Computed values

TiTa2Mo in Immm, (001) surface; r²SCAN; specific surface energy 2.62 J/m²
tetragonal cadmium zinc telluride Cd3ZnTe4 in No. 121; r²SCAN; theoretical Kane energy E_P of the lowest direct interband transition 12.99 eV
2H-SnS2; AMSET without the carriers' screening of phonons (r2SCAN's bands fitted to HSE06's, with spin-orbit coupling); electron mobility at 600 K (AMSET) 24 cm² V⁻¹ s⁻¹; (S²σ)_max (n-type, T = 600 K, AMSET) 17.7 μW/(cm K²); AMSET-predicted Seebeck coefficient α at 600 K for 10¹⁹ cm⁻³ electron doping -420 μV/K; maximum figure of merit zT under electron doping at 600 K using an assumed lattice thermal conductivity 0.70; AMSET electron mobility along the second-best axis at 600 K 28 cm² V⁻¹ s⁻¹; electron POP scattering rate at 600 K (undoped crystal) 155.8 per ps
rhombohedral gadolinium gallium oxide Gd3GaO6 in No. 148; r²SCAN; ΔE_f -3.29 eV/atom
rhombohedral copper iron oxide CuFeO3 (01-15) surface in No. 148; r²SCAN; specific surface energy 1.09 J/m²
NbW3Mo2 in Imma; r²SCAN; magnetization M 0.00 Bohr magnetons per atom
triclinic Co13Ir2 intermetallic in No. 2, (11-2) slab; r²SCAN; E_vac − E_F 5.11 eV
UIrGe in Pnma; r²SCAN; modulus of elasticity in shear 54 GPa; Young's modulus 145 GPa
trigonal yttrium aluminum germanide YAl2Ge2 in No. 164; r²SCAN; ΔE_f -0.49 eV/atom
orthorhombic magnesium palladium telluride Mg2Pd5Te in No. 55; r²SCAN; modulus of elasticity in shear 30 GPa; Young's modulus 84 GPa
monoclinic Cs2SiSe2S (11-2) surface in No. 12; r2SCAN+rVV10 (remark: perhaps lowered by a distortion); specific surface energy 0.27 J/m²
orthorhombic Sc4Sb3Te in No. 65; r2SCAN+rVV10; ΔE_f -1.20 eV/atom
trigonal lithium rhodium sulfide LiRhS2 in No. 164; HSE; theoretical smallest direct band-gap energy E_g,dir 2.20 eV
orthorhombic sodium phosphide NaP in No. 19; r²SCAN; κ_L along the highest-κ direction at 300 K (r2SCAN, BTE) 1.37 W/m-K
orthorhombic niobium silicide NbSi in No. 62; r²SCAN; ΔE_f -0.59 eV/atom
In4GeSb2Te in I-42m; r2SCAN with the gap of HSE06, with independent particles; film k at 193 nm 2.18; film refractive index at 193 nm 0.93
tetragonal rubidium copper iodide Rb5CuI4 in No. 139; r2SCAN+rVV10; mean atomic volume 47.8 Å3/atom
Sc2AsSe in P63/mmc, (10-12) surface; r²SCAN; specific surface energy 1.10 J/m²
orthorhombic calcium cadmium oxide CaCd3O4 in No. 65; HSE06 with spin-orbit coupling where it matters, at 300 K; valence-band DOS effective mass m_d* from HSE06 2.46 m_e
tetragonal calcium gallium tin nitride Ca2GaSnN in No. 123; HSE; magnetization M 0.00 Bohr magnetons per atom
β-V4As3; r²SCAN; ρ_calc 6.54 g/cm3; energy relative to competing phases -4 meV/atom; energy of cohesion 4.53 eV/atom; density of states at the Fermi energy 0.42 per eV per atom
cubic Tb2Ge2O7 in No. 227; r²SCAN; ΔE_f -2.85 eV/atom
triclinic holmium zirconium oxide Ho4Zr3O12 in No. 2; r²SCAN; ρ_calc 7.53 g/cm3; energy relative to competing phases -36 meV/atom
rhombohedral niobium molybdenum tin germanide Nb3Mo3SnGe in No. 146; r²SCAN; net transport spin polarization along the majority-spin direction 0.00 %; ω_p,min over all directions 2.91 eV; free-carrier plasma frequency along the direction where it is highest 2.95 eV; product of bulk resistivity and electron mean free path 22.5 10⁻¹⁶ Ω m²; minimum ρλ over the transport axes 21.8 10⁻¹⁶ Ω m²; ρλ along the worst axis 22.8 10⁻¹⁶ Ω m²